Simulation summary

Within PET-MAD-S 1.6+D3(BJ) (machine-learned potential), CuAgBr2 in P-4m2 (remark: doubtful: the cell and its end members may not have kept one structure) is found to have an AgBr–CuBr mixing energy (F-43m endmembers as reference) of 3.229 meV/atom.